{"compound": "Hf4Se5Te3", "space_group": "Pm", "system": "neutral hydrogen in an interstitial position (H_i), supercell of 24 atoms", "method": "HSE06+D3(BJ)", "computed largest gap near E_F [eV]": 0.587, "computed energy gap between occupied and unoccupied states [eV]": 0.000}
{"compound": "GaZn2CuTe4", "space_group": "I-42m", "system": "arsenic atom occupying a tellurium lattice site (As_Te), 1-in-20 replacement", "method": "HSE06", "computed largest gap near E_F [eV]": 1.586, "computed energy gap between occupied and unoccupied states [eV]": 0.000}
{"compound": "Zn2HgMg3Te6", "space_group": "P3m1", "system": "neutral tellurium vacancy defect (Vac_Te) (site 3 of 6), supercell of 36 atoms", "method": "RS-DDH", "computed largest gap near E_F [eV]": 1.461, "computed energy gap between occupied and unoccupied states [eV]": 1.461}
{"compound": "ramsdellite TiO2", "space_group": "Pnma", "system": "P substituting for O (site 1 of 2), 1 in 16", "method": "PBEsol", "remark": "doubtful: the moment doesn't fit the electron count, so bands are partly filled on this k-mesh", "computed largest gap near E_F [eV]": 0.384, "computed energy gap between occupied and unoccupied states [eV]": 0.000, "experiment": "undoped TiO2 (anatase, I41/amd): band gap 3.3 eV"}
{"compound": "Co2B2O5", "space_group": "P-1", "method": "r2SCANh", "computed largest gap near E_F [eV]": 3.323, "computed energy gap between occupied and unoccupied states [eV]": 3.323, "maximum local spin moment [μ_B]": 2.694}
{"compound": "Bi4Sb2Se3Te6", "space_group": "P3m1", "system": "neutral antimony on the bismuth site (Sb_Bi) (site 2 of 4), supercell of 45 atoms", "method": "r2SCAN+D3(BJ)", "computed largest gap near E_F [eV]": 0.487, "computed energy gap between occupied and unoccupied states [eV]": 0.487}
{"compound": "alpha-quartz GeO2", "space_group": "P3_121", "system": "zinc atom occupying a germanium lattice site (Zn_Ge), 1-in-9 replacement", "method": "DD-r2SCANH", "computed largest gap near E_F [eV]": 2.898, "computed energy gap between occupied and unoccupied states [eV]": 2.842, "total spin moment per cell [μ_B]": 2, "maximum local spin moment [μ_B]": 0.760, "experiment": "undoped GeO2 (hexagonal, quartz type, P3121): band gap 6.6 eV"}
{"compound": "Sr2CN2ClBr", "space_group": "Cm", "method": "r2SCAN+D4", "computed largest gap near E_F [eV]": 4.717, "computed energy gap between occupied and unoccupied states [eV]": 4.717}